Calculated properties

- BaAg2SiS4 (space group I-42m): r2SCAN+D3(BJ) volume per atom 23 Å³/atom
- VRh2Pt (space group P4/mmm): LAK volume per atom 14 Å³/atom
- Rh3Pt (space group Pm-3m): PET-MAD-S 1.6 (machine-learned potential) volume per atom 14 Å³/atom
- K2ZrCl2I4 (space group C2/m): r2SCAN+D3(BJ)-ATM volume per atom 37 Å³/atom